DFT results

Compound  Space group  Theory  Enthalpy of formation [eV per atom]
lithium metathiogermanate  No. 36  r²SCAN  -1.0
Pt3La2Si  No. 25  r²SCAN  -1.2
BeBa2N2  No. 12  r²SCAN  -0.8
ScBiSe3  No. 62  r²SCAN  -1.2
MoW2Ti3B4  No. 38  r²SCAN  -0.7
Ga5Rh2Sc5  No. 71  r²SCAN  -0.8
Bi3Pd2Sr3  No. 63  r²SCAN  -0.9
SnNi2Se3  No. 164  r2SCAN+rVV10  -0.4
ScTiCN  R3m  r²SCAN  -1.4
ZnZr6N  No. 148  r²SCAN  -0.5
Fe64Si63As  Pm-3m  r²SCAN  -0.2
HfBa2O4  No. 139  HSE06  -3.2
NbInS2  No. 187  r2SCAN+rVV10  -1.1
PtGeSe  No. 29  r²SCAN  -0.6
V6Cu2O15  No. 2  r²SCAN  -2.3
RbSmS2  R-3m  r2SCAN+rVV10  -2.2